## a shorted capacitor of tetragonal (P4mm) BaTiO3 (001) between Al(001) electrodes, 16 cation planes thick, ending in TiO2 below and BaO above, fcc Al strained to fit the film, abrupt single-domain model, polarized toward the top interface, polarity named as it started, at the interface that the polarization points away from
r2SCAN+rVV10 results
remark: not checked against measurements; the film lost most of its polarization as it relaxed; an electrode reconstructed
areal density of contacts from the film's O to the electrode's Al: 12.7 per nm²
shortest length of contacts from the film's O to the electrode's Al: 1.88 Å
mean length of contacts from the film's O to the electrode's Al: 1.88 Å
areal density of contacts from the film's Ti to the electrode's Al: 25.4 per nm²
shortest length of contacts from the film's Ti to the electrode's Al: 2.90 Å
mean length of contacts from the film's Ti to the electrode's Al: 2.90 Å

## shorted ZrO2 FeCAP (Pca21 phase, (001) orientation) with RuAl(110) on both sides, 8 cation planes thick, CsCl-type RuAl strained to fit the film, abrupt single-domain model, polarization counted from cubic fluorite, at the interface that the polarization points toward
r2SCAN+rVV10 results
remark: not checked against measurements
areal density of contacts from the film's O to the electrode's Al: 3.8 per nm²
shortest length of contacts from the film's O to the electrode's Al: 1.93 Å
mean length of contacts from the film's O to the electrode's Al: 1.96 Å
areal density of contacts from the film's O to the electrode's Ru: 6.3 per nm²
shortest length of contacts from the film's O to the electrode's Ru: 2.11 Å
mean length of contacts from the film's O to the electrode's Ru: 2.23 Å